Simulation summary

Within derived from a search for surface states (r2SCAN+rVV10), sulvanite-type copper tantalum telluride is found to have a semi-local surface gap normalised to the bulk value, E_g,surf/E_g,bulk of 95 %. cubic aluminium arsenide was studied in derived from a search for surface states (r2SCAN+rVV10), where its semi-local surface gap normalised to the bulk value, E_g,surf/E_g,bulk equals 73 %. Within derived from a search for surface states (r2SCAN), monoclinic ordered BeGe0.5Si0.5N2 (space group #7) (remark: may differ on a face or cut of like energy) is found to have a semi-local surface gap normalised to the bulk value, E_g,surf/E_g,bulk of 57 %. Within derived from a search for surface states (r2SCAN), MgHgO2 (space group R-3m) is found to have a semi-local surface gap normalised to the bulk value, E_g,surf/E_g,bulk of 100 %.